DFT results

## amorphous multicomponent oxide with In, Ga and Zn cations in a mole ratio of 1:3:2, Ga atom (neighbours O at 1.81, 1.85 and 1.87 Å; H at 1.84 Å; nearest metal Zn at 2.83 Å; 1.79 Å from the defect) at an O vacancy holding one H (charge 0; as H on metal; the missing O was bonded to 2 Ga and 1 Zn; nearest metals Ga at 1.8 Å, Ga at 1.9 Å, Zn at 2.6 Å, Ga at 3.5 Å and Zn at 3.6 Å)
HSE06 on r2SCAN geometries results
remark: not checked against measurements; a learned potential made the glass; this method's Ga and In couplings were 30 to 70% too small in two measured radicals; the isotropic part lacks core polarization; this form is never the stable one in HSE06
Fermi contact term of the ⁶⁹Ga nucleus: 896 MHz
principal value of A(⁶⁹Ga) with the smallest magnitude: 858 MHz
principal ⁶⁹Ga HFCC (middle in magnitude): 860 MHz
principal ⁶⁹Ga hyperfine coupling constant of largest magnitude: 971 MHz

## Ga2O3 with an amorphous structure, Ga atom (neighbours O at 1.85, 1.86, 1.88 and 1.90 Å; nearest metal Ga at 2.85 Å; 1.86 Å from the defect) at an O vacancy (charge +1; the missing O was bonded to 3 Ga; nearest metals Ga at 1.7 Å, Ga at 1.9 Å, Ga at 2.0 Å, Ga at 3.1 Å and Ga at 3.4 Å)
LAK on r2SCAN geometries results
remark: not checked against measurements; a learned potential made the glass; the isotropic part lacks core polarization; this form is never the stable one in HSE06
Fermi contact term of the ⁶⁹Ga nucleus: 229 MHz
principal value of A(⁶⁹Ga) with the smallest magnitude: 216 MHz
principal ⁶⁹Ga HFCC (middle in magnitude): 217 MHz
principal ⁶⁹Ga hyperfine coupling constant of largest magnitude: 252 MHz

## In-Ga-O in the amorphous phase (In:Ga at. ratio 1:5), Ga atom (neighbours O at 1.85, 1.86, 1.87 and 1.88 Å; nearest metal Ga at 2.73 Å; 3.91 Å from the defect) at an O vacancy (charge +1; the missing O was bonded to 1 In and 2 Ga; nearest metals Ga at 1.5 Å, Ga at 2.5 Å, In at 2.6 Å, In at 3.4 Å and Ga at 3.6 Å)
HSE06 on r2SCAN geometries results
remark: not checked against measurements; a learned potential made the glass; this method's Ga and In couplings were 30 to 70% too small in two measured radicals; the isotropic part lacks core polarization; this form is never the stable one in HSE06
Fermi contact term of the ⁶⁹Ga nucleus: 100 MHz
principal value of A(⁶⁹Ga) with the smallest magnitude: 96.0 MHz
principal ⁶⁹Ga HFCC (middle in magnitude): 97.0 MHz
principal ⁶⁹Ga hyperfine coupling constant of largest magnitude: 106 MHz

## In-Ga-O in the amorphous phase (In:Ga at. ratio 1:2), Ga atom (neighbours O at 1.80, 1.82, 1.91 and 2.06 Å; H at 1.94 Å; nearest metal Ga at 2.85 Å; 1.85 Å from the defect) at an O vacancy holding two H (charge +1; as H2; the missing O was bonded to 4 Ga; nearest metals Ga at 1.9 Å, Ga at 2.2 Å, Ga at 2.3 Å, Ga at 2.3 Å and Ga at 3.3 Å)
LAK on r2SCAN geometries results
remark: not checked against measurements; a learned potential made the glass; the isotropic part lacks core polarization; this form is never the stable one in HSE06
Fermi contact term of the ⁶⁹Ga nucleus: 149 MHz
principal value of A(⁶⁹Ga) with the smallest magnitude: 131 MHz
principal ⁶⁹Ga HFCC (middle in magnitude): 131 MHz
principal ⁶⁹Ga hyperfine coupling constant of largest magnitude: 186 MHz

## amorphous multicomponent oxide with In, Ga and Zn cations in a mole ratio of 2:3:1, Ga atom (neighbours O at 1.82, 1.83 and 1.86 Å; nearest metal Ga at 3.03 Å; 1.84 Å from the defect) with the most spin in its sphere at an O vacancy (charge +1; the missing O was bonded to 1 In and 2 Ga; nearest metals Ga at 1.8 Å, In at 1.9 Å, Ga at 2.8 Å, Ga at 3.2 Å and Ga at 3.6 Å)
r2SCAN results
remark: not checked against measurements; a learned potential made the glass; this method's Ga and In couplings were 30 to 70% too small in two measured radicals; the isotropic part lacks core polarization; this form is never the stable one in HSE06
Fermi contact term of the ⁶⁹Ga nucleus: 1088 MHz
principal value of A(⁶⁹Ga) with the smallest magnitude: 1031 MHz
principal ⁶⁹Ga HFCC (middle in magnitude): 1033 MHz
principal ⁶⁹Ga hyperfine coupling constant of largest magnitude: 1200 MHz

## amorphous multicomponent oxide with In, Ga and Zn cations in a mole ratio of 1:3:6, Ga atom (neighbours O at 1.78, 1.80 and 1.86 Å; nearest metal Zn at 2.88 Å; 1.83 Å from the defect) at an O vacancy (charge +1; the missing O was bonded to 1 Ga and 3 Zn; nearest metals Ga at 1.8 Å, Zn at 1.9 Å, Zn at 2.1 Å, Zn at 2.6 Å and Ga at 3.1 Å)
HSE06 on r2SCAN geometries results
remark: not checked against measurements; a learned potential made the glass; this method's Ga and In couplings were 30 to 70% too small in two measured radicals; the isotropic part lacks core polarization; this form is never the stable one in HSE06
Fermi contact term of the ⁶⁹Ga nucleus: 608 MHz
principal value of A(⁶⁹Ga) with the smallest magnitude: 561 MHz
principal ⁶⁹Ga HFCC (middle in magnitude): 569 MHz
principal ⁶⁹Ga hyperfine coupling constant of largest magnitude: 693 MHz

## Ga-Zn-O in the amorphous phase (Ga:Zn at. ratio 2:1), Ga atom (neighbours O at 1.86, 1.88 and 1.91 Å; nearest metal Zn at 2.81 Å; 1.92 Å from the defect) with the most spin in its sphere at an O vacancy (charge +1; the missing O was bonded to 2 Ga and 1 Zn; nearest metals Ga at 1.9 Å, Zn at 2.3 Å, Ga at 2.4 Å, Ga at 2.9 Å and Ga at 3.3 Å)
LAK on r2SCAN geometries results
remark: not checked against measurements; a learned potential made the glass; the isotropic part lacks core polarization; this form is never the stable one in HSE06
Fermi contact term of the ⁶⁹Ga nucleus: 2695 MHz
principal value of A(⁶⁹Ga) with the smallest magnitude: 2619 MHz
principal ⁶⁹Ga HFCC (middle in magnitude): 2621 MHz
principal ⁶⁹Ga hyperfine coupling constant of largest magnitude: 2844 MHz

## Ga-Zn-O in the amorphous phase (Ga:Zn at. ratio 1:1), Ga atom (neighbours O at 1.84, 1.84, 1.84 and 1.86 Å; nearest metal Zn at 3.08 Å; 4.78 Å from the defect) at an O vacancy holding two H (charge +1; as H2; the missing O was bonded to 2 Ga and 2 Zn; nearest metals Ga at 1.9 Å, Zn at 2.4 Å, Zn at 3.0 Å, Zn at 3.0 Å and Ga at 3.1 Å)
LAK on r2SCAN geometries results
remark: not checked against measurements; a learned potential made the glass; the isotropic part lacks core polarization; this form is never the stable one in HSE06
Fermi contact term of the ⁶⁹Ga nucleus: 255 MHz
principal value of A(⁶⁹Ga) with the smallest magnitude: 248 MHz
principal ⁶⁹Ga HFCC (middle in magnitude): 248 MHz
principal ⁶⁹Ga hyperfine coupling constant of largest magnitude: 269 MHz

## amorphous InGaZnO4 (cooled at 3 K/ps), Ga atom (neighbours O at 1.81, 1.86, 1.88 and 1.90 Å; H at 2.10 Å; nearest metal Zn at 2.97 Å; 2.1 Å from the defect) at interstitial H (charge 0; as H on metal; nearest metals Zn at 1.7 Å, Ga at 2.1 Å, Zn at 2.8 Å, Ga at 3.2 Å and In at 3.4 Å)
HSE06 on r2SCAN geometries results
remark: a learned potential made the glass; this method's Ga and In couplings were 30 to 70% too small in two measured radicals; the isotropic part lacks core polarization; this form is never the stable one in HSE06
Fermi contact term of the ⁶⁹Ga nucleus: -108 MHz
principal value of A(⁶⁹Ga) with the smallest magnitude: -104 MHz
principal ⁶⁹Ga HFCC (middle in magnitude): -109 MHz
principal ⁶⁹Ga hyperfine coupling constant of largest magnitude: -111 MHz

## Ga-Zn-O in the amorphous phase (Ga:Zn at. ratio 5:1), Ga atom (neighbours O at 1.83, 1.86, 1.87 and 1.90 Å; nearest metal Ga at 2.97 Å; 4.62 Å from the defect) at an O vacancy holding one H (charge 0; as H on metal; the missing O was bonded to 3 Ga; nearest metals Ga at 1.7 Å, Ga at 1.8 Å, Ga at 2.0 Å, Ga at 3.2 Å and Ga at 3.5 Å)
r2SCAN results
remark: not checked against measurements; a learned potential made the glass; this method's Ga and In couplings were 30 to 70% too small in two measured radicals; the isotropic part lacks core polarization; this form is never the stable one in HSE06
Fermi contact term of the ⁶⁹Ga nucleus: 132 MHz
principal value of A(⁶⁹Ga) with the smallest magnitude: 128 MHz
principal ⁶⁹Ga HFCC (middle in magnitude): 129 MHz
principal ⁶⁹Ga hyperfine coupling constant of largest magnitude: 140 MHz

## In-Ga-O in the amorphous phase (In:Ga at. ratio 1:1), Ga atom (neighbours O at 1.82, 1.84, 1.86 and 1.89 Å; nearest metal Ga at 2.82 Å; 2.3 Å from the defect) at interstitial H (charge 0; as H on metal; nearest metals In at 1.9 Å, Ga at 2.3 Å, In at 2.5 Å, Ga at 2.9 Å and In at 3.1 Å)
HSE06 on r2SCAN geometries results
remark: a learned potential made the glass; the structure isn't a minimum in HSE06; this method's Ga and In couplings were 30 to 70% too small in two measured radicals; the isotropic part lacks core polarization; this form is never the stable one in HSE06
Fermi contact term of the ⁶⁹Ga nucleus: -58.7 MHz
principal value of A(⁶⁹Ga) with the smallest magnitude: -57.1 MHz
principal ⁶⁹Ga HFCC (middle in magnitude): -58.2 MHz
principal ⁶⁹Ga hyperfine coupling constant of largest magnitude: -60.8 MHz

## amorphous multicomponent oxide with In, Ga and Zn cations in a mole ratio of 1:4:1, Ga atom (neighbours O at 1.86, 1.92, 1.95, 1.99 and 2.02 Å; nearest metal Ga at 2.83 Å; 2.03 Å from the defect) at an O vacancy (charge +1; the missing O was bonded to 3 Ga; nearest metals Ga at 1.7 Å, Ga at 2.0 Å, Ga at 2.1 Å, Ga at 2.8 Å and Ga at 3.4 Å)
r2SCAN results
remark: not checked against measurements; a learned potential made the glass; this method's Ga and In couplings were 30 to 70% too small in two measured radicals; the isotropic part lacks core polarization; this form is never the stable one in HSE06
Fermi contact term of the ⁶⁹Ga nucleus: 84.0 MHz
principal value of A(⁶⁹Ga) with the smallest magnitude: 76.0 MHz
principal ⁶⁹Ga HFCC (middle in magnitude): 76.0 MHz
principal ⁶⁹Ga hyperfine coupling constant of largest magnitude: 101 MHz

## amorphous In-Ga-Zn oxide (In:Ga:Zn = 5:1:6), Ga atom (neighbours O at 1.80, 1.82 and 1.86 Å; nearest metal Zn at 3.03 Å; 1.72 Å from the defect) with the most spin in its sphere at an O vacancy (charge +1; the missing O was bonded to 1 In, 1 Ga and 2 Zn; nearest metals Ga at 1.7 Å, Zn at 1.8 Å, Zn at 2.0 Å, In at 2.6 Å and Zn at 3.3 Å)
LAK on r2SCAN geometries results
remark: not checked against measurements; a learned potential made the glass; the isotropic part lacks core polarization; this form is never the stable one in HSE06
Fermi contact term of the ⁶⁹Ga nucleus: 578 MHz
principal value of A(⁶⁹Ga) with the smallest magnitude: 527 MHz
principal ⁶⁹Ga HFCC (middle in magnitude): 529 MHz
principal ⁶⁹Ga hyperfine coupling constant of largest magnitude: 680 MHz

## amorphous Ga-Zn oxide (Ga:Zn = 1:5), Ga atom (neighbours O at 1.82, 1.83 and 1.91 Å; nearest metal Zn at 2.52 Å; 4.7 Å from the defect) with the most spin in its sphere at an O vacancy holding one H (charge 0; as H on metal; the missing O was bonded to 1 Ga and 3 Zn; nearest metals Ga at 1.7 Å, Zn at 2.2 Å, Zn at 2.3 Å, Zn at 2.7 Å and Zn at 3.3 Å)
HSE06 on r2SCAN geometries results
remark: not checked against measurements; a learned potential made the glass; it may ionize in a larger cell; this method's Ga and In couplings were 30 to 70% too small in two measured radicals; the isotropic part lacks core polarization; this form is never the stable one in HSE06
Fermi contact term of the ⁶⁹Ga nucleus: 1846 MHz
principal value of A(⁶⁹Ga) with the smallest magnitude: 1770 MHz
principal ⁶⁹Ga HFCC (middle in magnitude): 1771 MHz
principal ⁶⁹Ga hyperfine coupling constant of largest magnitude: 1997 MHz

## amorphous multicomponent oxide with In, Ga and Zn cations in a mole ratio of 1:2:1, Ga atom (neighbours O at 1.81, 1.84 and 1.86 Å; nearest metal Zn at 2.86 Å; 3.18 Å from the defect) with the most spin in its sphere at an O vacancy holding one H (charge 0; as H on metal; the missing O was bonded to 1 In, 1 Ga and 1 Zn; nearest metals Ga at 1.8 Å, In at 2.1 Å, Zn at 2.5 Å, Ga at 2.9 Å and Zn at 3.1 Å)
r2SCAN results
remark: not checked against measurements; a learned potential made the glass; it may ionize in a larger cell; this method's Ga and In couplings were 30 to 70% too small in two measured radicals; the isotropic part lacks core polarization; this form is never the stable one in HSE06
Fermi contact term of the ⁶⁹Ga nucleus: 1057 MHz
principal value of A(⁶⁹Ga) with the smallest magnitude: 1002 MHz
principal ⁶⁹Ga HFCC (middle in magnitude): 1006 MHz
principal ⁶⁹Ga hyperfine coupling constant of largest magnitude: 1165 MHz

## In-Ga-O in the amorphous phase (In:Ga at. ratio 2:1), Ga atom (neighbours O at 1.84, 1.86, 1.88 and 2.19 Å; H at 2.05 Å; nearest metal Ga at 2.88 Å; 1.93 Å from the defect) at an O vacancy holding one H (charge 0; as H on metal; the missing O was bonded to 2 In and 2 Ga; nearest metals Ga at 1.9 Å, Ga at 2.1 Å, In at 2.2 Å, In at 2.6 Å and Ga at 3.4 Å)
HSE06 on r2SCAN geometries results
remark: not checked against measurements; a learned potential made the glass; it may ionize in a larger cell; this method's Ga and In couplings were 30 to 70% too small in two measured radicals; the isotropic part lacks core polarization; this form is never the stable one in HSE06
Fermi contact term of the ⁶⁹Ga nucleus: 351 MHz
principal value of A(⁶⁹Ga) with the smallest magnitude: 332 MHz
principal ⁶⁹Ga HFCC (middle in magnitude): 333 MHz
principal ⁶⁹Ga hyperfine coupling constant of largest magnitude: 388 MHz

## amorphous multicomponent oxide with In, Ga and Zn cations in a mole ratio of 2:1:2, Ga atom (neighbours O at 1.82, 1.86, 1.94 and 2.20 Å; nearest metal Zn at 2.92 Å; 1.7 Å from the defect) at an O vacancy (charge +1; the missing O was bonded to 1 In and 2 Ga; nearest metals Ga at 1.7 Å, Ga at 1.9 Å, In at 2.6 Å, Ga at 3.1 Å and Zn at 3.4 Å)
r2SCAN results
remark: not checked against measurements; a learned potential made the glass; this method's Ga and In couplings were 30 to 70% too small in two measured radicals; the isotropic part lacks core polarization; this form is never the stable one in HSE06
Fermi contact term of the ⁶⁹Ga nucleus: 821 MHz
principal value of A(⁶⁹Ga) with the smallest magnitude: 779 MHz
principal ⁶⁹Ga HFCC (middle in magnitude): 779 MHz
principal ⁶⁹Ga hyperfine coupling constant of largest magnitude: 906 MHz

## amorphous multicomponent oxide with In, Ga and Zn cations in a mole ratio of 1:1:2, Ga atom (neighbours O at 1.83, 1.85 and 1.88 Å; nearest metal Ga at 2.97 Å; 1.94 Å from the defect) with the most spin in its sphere at an O vacancy (charge +1; the missing O was bonded to 1 Ga and 2 Zn; nearest metals Ga at 1.9 Å, Zn at 2.1 Å, Zn at 2.5 Å, Zn at 3.2 Å and Ga at 3.3 Å)
HSE06 on r2SCAN geometries results
remark: not checked against measurements; a learned potential made the glass; this method's Ga and In couplings were 30 to 70% too small in two measured radicals; the isotropic part lacks core polarization; this form is never the stable one in HSE06
Fermi contact term of the ⁶⁹Ga nucleus: 1927 MHz
principal value of A(⁶⁹Ga) with the smallest magnitude: 1855 MHz
principal ⁶⁹Ga HFCC (middle in magnitude): 1857 MHz
principal ⁶⁹Ga hyperfine coupling constant of largest magnitude: 2069 MHz

## Ga-Zn-O in the amorphous phase (Ga:Zn at. ratio 1:2), Ga atom (neighbours O at 1.86, 1.88 and 1.94 Å; nearest metal Zn at 3.17 Å; 1.72 Å from the defect) with the most spin in its sphere at an O vacancy (charge +1; the missing O was bonded to 2 Ga and 2 Zn; nearest metals Ga at 1.7 Å, Zn at 2.4 Å, Zn at 2.7 Å, Ga at 2.9 Å and Zn at 3.3 Å)
r2SCAN results
remark: not checked against measurements; a learned potential made the glass; it may ionize in a larger cell; this method's Ga and In couplings were 30 to 70% too small in two measured radicals; the isotropic part lacks core polarization; this form is never the stable one in HSE06
Fermi contact term of the ⁶⁹Ga nucleus: 3578 MHz
principal value of A(⁶⁹Ga) with the smallest magnitude: 3506 MHz
principal ⁶⁹Ga HFCC (middle in magnitude): 3507 MHz
principal ⁶⁹Ga hyperfine coupling constant of largest magnitude: 3722 MHz

## amorphous In-Ga-Zn oxide (In:Ga:Zn = 2:1:1), Ga atom (neighbours O at 1.80, 1.90 and 1.98 Å; nearest metal In at 2.99 Å; 1.69 Å from the defect) with the most spin in its sphere at an O vacancy holding one H (charge 0; as H on metal; the missing O was bonded to 3 In and 1 Zn; nearest metals Ga at 1.7 Å, In at 1.8 Å, In at 2.3 Å, Zn at 2.9 Å and In at 3.6 Å)
HSE06 on r2SCAN geometries results
remark: not checked against measurements; a learned potential made the glass; this method's Ga and In couplings were 30 to 70% too small in two measured radicals; the isotropic part lacks core polarization; this form is never the stable one in HSE06
Fermi contact term of the ⁶⁹Ga nucleus: 2378 MHz
principal value of A(⁶⁹Ga) with the smallest magnitude: 2308 MHz
principal ⁶⁹Ga HFCC (middle in magnitude): 2311 MHz
principal ⁶⁹Ga hyperfine coupling constant of largest magnitude: 2515 MHz